Computed values

[PET-OMat-S (machine-learned potential)] ordered Ge0.25Si0.75 [P2/m, monoclinic]: mean atomic volume = 21.1 Å^3/atom
[HISS] Ir10CoNi [I4/mmm, tetragonal] (remark: doubtful: the cell isn't fully relaxed): net spin moment = 0.39 μB/atom
[GGA-PBEsol] Sr2Ag2SeTeF2 [P4mm, tetragonal] (remark: doubtful): static k value = 15.0
[RS-DDH] strontium pyroantimonate (Sr2Sb2O7) [Imma, orthorhombic], (001)-plane biaxial strain: -2.4%, cell clamped out of plane: calculated smallest direct gap = 5.185 eV
[PET-MAD-S 1.6+D3(BJ) (machine-learned potential)] Ca2H2BrI [P4mm, tetragonal]: bulk modulus B = 31 GPa
[OFR2] SrNi2As2 [I4/mmm], +3% biaxial strain in the (100) plane: mean density of states in a window of roughly ±0.2 eV centred on E_F = 0.641 states/eV per atom, E(ε) − E(0) = 12.96 meV per atom, ⟨σ_∥⟩ (tension positive) = 3.956 GPa
[r2SCAN meta-GGA] D1a WNi4, +2% [100] uniaxial strain, lateral dimensions fixed: ⟨d_NN⟩ = 2.512 angstrom, d_min(Ni–first shell) = 2.510 angstrom, distance from nickel to the furthest atom in its first coordination sphere = 2.585 angstrom
[PET-OMat-S (machine-learned potential)] V4Mn2Ir5Ru [I4/mmm, tetragonal]: mean atomic volume = 14.1 Å^3/atom
[GGA-PBEsol] IrIn6 [P4/mmm, tetragonal], under 4 GPa: mean atomic volume = 22.3 Å^3/atom
[Stillinger-Weber (force field)] Hg2Zn4S5Se [R3m, rhombohedral]: Voigt–Reuss–Hill shear modulus = 28.21 GPa, isotropic Young's modulus in the Voigt–Reuss–Hill (VRH) scheme = 76.05 GPa, C11 = 125.3 GPa, C12 = 63.73 GPa, C13 = 61.07 GPa, C33 = 128.1 GPa
[WC] Al3P2As [I-4m2, tetragonal] (remark: doubtful): average electron effective mass = 0.31 mₑ
[HSE06 hybrid DFT] rhombohedral perovskite potassium niobium oxide, +0.75% strain applied along the [1-100] axis (remark: doubtful: the cells may differ in a second way, such as a distortion that only some of them made, so their differences needn't come from the stated change): calculated smallest direct gap = 4.613 eV
[MACE-MPA-0+D3(BJ) (machine-learned potential)] ordered ScIn0.5Ga0.5O3 [P-3m1, trigonal] (remark: without LO-TO splitting): highest-frequency Γ mode without LO–TO splitting = 610 1/cm
[GGA-PBEsol] zinc-blende magnesium selenide [F-43m, cubic], under biaxial strain of +2.4% in the (111) plane: mean atomic volume = 26.9 Å^3/atom
[r2SCAN meta-GGA] ZnCd3Zr4Bi4 [I4mm]: mean density of states in a window of roughly ±0.4 eV centred on E_F = 0.460 states/eV per atom
[HSE06 hybrid DFT] BaSrPdO2Se [I4/mmm, tetragonal]: elastic Debye temperature θ_D = 299.0 K